NbVTa2 in Fm-3m, on the lattice of NbVMo2; HSE06; density of states N(E) averaged over approximately E_F ± 0.2 eV 1.058 states/eV per atom; Fermi velocity averaged over the Fermi surface 6.176 10⁵ m/s
MgP in P-6m2; PBEsol; density ρ 2.501 g/cm³; nearest-neighbor distance averaged over all atoms 2.633 Å; length of lattice vector a 4.002 Å; c 5.293 Å; average nearest-neighbor distance at the 6-coordinate Mg site 2.663 Å